| Compound | Symmetry | System | Functional | Remark | Result |
|---|---|---|---|---|---|
| isolated neutral Ne–As atom pair | - | energies in the center-of-mass system, collision at zero impact parameter, lowest state found | scalar-relativistic PBE0 | not checked against measurements | closest-approach distance at 1 eV 2.190 angstrom; closest-approach distance at 3 eV 1.810 angstrom; closest-approach distance at 10 eV 1.380 angstrom; closest-approach distance at 30 eV 1.114 angstrom; closest-approach distance at 100 eV 0.868 angstrom; closest-approach distance at 300 eV 0.653 angstrom |
| amorphous In-Zn oxide (In:Zn = 1:3) | - | O atom (bonded to 3 In and 1 Zn; 3.03 Å from the defect) at an O vacancy holding two H (charge 0; as two H on metals; the missing O was bonded to 1 In and 3 Zn; nearest metals Zn at 1.9 Å, Zn at 2.1 Å, Zn at 2.2 Å, In at 2.3 Å and Zn at 3.0 Å) | r²SCAN | such values missed their lab check; a learned potential made the glass | ¹⁷O quadrupolar coupling constant C_Q 1.68 MHz; EFG asymmetry parameter η 0.71 |
| aqueous cleavage of the Ge-O bond of Ge(GeH3)3-OH (a cluster model of germanium) by H2O2 (keeping its O-O bond) | - | 3 additional explicit water molecules, 1 M etchant, associative mechanism | PBE0-D3(BJ)/SMD//B3LYP-D4 | this method missed its lab check; the change with temperature is unreliable | log10 of the per-bond transition state theory rate in s⁻¹ at 80 °C in 1 M etchant -3.9 |
| amorphous In-Ga-Zn oxide (In:Ga:Zn = 1:3:6) | - | O atom (bonded to 1 Ga and 2 Zn; 2.64 Å from the defect) at interstitial H (charge -1; as H on metal; nearest metals Ga at 1.6 Å, Zn at 1.9 Å, Zn at 2.6 Å, Ga at 2.7 Å and Ga at 3.1 Å) | LAK on r2SCAN geometries | such values missed their lab check; a learned potential made the glass; usually not the lowest form at this charge | ¹⁷O quadrupolar coupling constant C_Q 3.86 MHz |
| OH-terminated m-HfO$_{2}$($\bar{1}$11) (terminal OH: 2.3 nm⁻², bridging OH: 2.3 nm⁻²) | - | Cl atom (in Cl3Hf; bonded to Hf, and to Hf of the surface; Cl-Hf 2.58 Å, Cl-surface Hf 2.73 Å) of the adsorbed product of the step O-H* + HfCl4 → O-HfCl3* + HCl, areal coverage of 0.76 per square nanometer | r2SCAN+rVV10 | the product may have lower forms | height relative to the topmost heavy atom of the surface before adsorption 0.9 angstrom |
| TiSi2 | Fddd | Fe migration by the interstitial mechanism, axes a < b < c | RPBE on r2SCAN geometries | - | m_Fe at the TS 1.46 Bohr magnetons |
| 4H-carborundum | - | As substitutional on Si, 4H polytype, charge +1, on the Si site with 4 C at 1.88 to 1.89 Å, atom: Si with 4 C at 1.87 to 1.90 Å, 3.1 Å from the defect | r2SCAN ΔSCF | such values missed their lab check; the frozen core may make Si's shifts 10 to 20% too large | silicon 2p core-electron binding energy minus its value at the same site in the defect-free lattice 0.45 eV; Si 2p BE shift referenced to the mean over Si sites in the pristine host 0.43 eV; Si 2p initial-state CLS vs. the equivalent site in defect-free bulk 0.45 eV; final-state relaxation contribution to the Si 2p BE shift from the perfect-lattice value at the same site 0.00 eV |
| Si(110) surface covered with adsorbed hydrogen | - | reaction H* + H* → H2(g) (recombinative desorption) at two top atoms that surface each other across a trough (Ge-H and Ge-H), surface supercell of 1.25 nm² | r2SCAN+rVV10 | - | d(H–H) at the TS (bond formed) 0.77 angstrom; transition-state interatomic distance of the Ge–H bond broken in the reaction, smaller of two values 2.49 angstrom; R(Ge-H) in the transition-state geometry, longer of the two bonds broken 2.51 angstrom; lower bound on ν‡ (imaginary mode, absolute value) 266 cm-1 |
| decomposition of adsorbed Mo(HCl)(NH)Cl$_{3}$ to adsorbed Mo(NH)Cl$_{3}$ and HCl over the Mo/N-terminated (001) surface of β-Mo$_{2}$N | - | - | rev-vdW-DF2 | this method missed its lab check; only an estimate, as no saddle converged | E$_{TS}$ − E$_{IS}$, with the adsorbed reactant as initial state 0.39 eV |
| rutile tin(IV) oxide | P4$_{2}$/mnm | Rh substitutional on Sn, defect charge of -1 | r²SCAN | such values missed their lab check | initial-state contribution to the O 1s XPS binding-energy shift from the pristine crystal, averaged over 2 atoms 2.0 Å from the defect centre -0.51 eV; initial-state contribution to the O 1s XPS binding-energy shift from the pristine crystal, averaged over 4 atoms 2.1 Å from the defect centre -0.55 eV; initial-state contribution to the O 1s XPS binding-energy shift from the pristine crystal, averaged over 4 atoms 3.6 Å from the defect centre -0.34 eV |
| trigonal Ti$_{6}$O | P$\bar{3}$1c | - | rev-vdW-DF2 | - | phonon cutoff frequency ν$_{max}$, excluding LO–TO splitting 506 cm-1; zero-point energy 0.047 eV/atom; S$_{vib}$ at 298 K per mole of formula units 170.2 J/(mol K) |
| hydroxylated α-cristobalite SiO$_{2}$(101) (single silanols, 4.9 OH/nm²) | - | O atom (in C6H19HfInN3O2; bonded to H and In; accepting an H bond from O) of the adsorbed product of the step In-O-H* + Hf(NMe2)4 → In-O-Hf(NMe2)3* + HNMe2 (earlier: InMe3 binds at O-H and loses Me as CH4, then H2O replaces the grafted group's Me with OH, releasing CH4 (twice)), areal coverage of 0.61 per square nanometer | r2SCAN on r2SCAN+rVV10 geometries | the product may have lower forms | Q$_{Bader}$ of O (ground state) -1.26 e; Bader charge on core-ionised O, counting the hole's positive charge -0.79 e; ΔN$_{Bader}$ of the adsorbate (core-hole state minus ground state, overestimates charge transfer) 0.15 |